## CrPS3Te (C2/m), 2D sheet, 1L
rVV10 results
formation energy from the elements: -0.31 eV/atom

## Ta4PtNi (P4/mcc), (101) surface, 3.9 Å film
DFT (r2SCAN) results
WF: 4.38 eV

## Y5IrZn4 (P4/mmm), neutral point defect Ir_Zn (14-fold site), 40-atom simulation cell, with respect to the elemental phases
DFT-PBEsol results
defect formation energy: -0.98 eV

## HfTi3P2 (I4mm)
DFT (r2SCAN) results
formation energy from the elements: -1.17 eV/atom

## Zr3TiSe8 (R-3m), 2D sheet, 1L
rev-vdW-DF2 results
cleavage energy E_cl: 0.31 J/m2

## PuCl3 (P6_3/m), neutral point defect He_i, Pu-rich limit, 24-atom supercell
DFT (r2SCAN) results
remark: doubtful: it includes the strain energy of another functional's geometry
defect formation energy: 0.13 eV

## TaSnSe2 (P-6m2), (11-20) surface, 10.2 Å film
r2SCAN+SOC results
surface energy γ: 0.82 J/m2

## K2SrZn2S4 (C2/m), point defect O_S (3-fold site), 1 of 24 replaced
DFT-PBEsol results
substitutional energy: -0.56 eV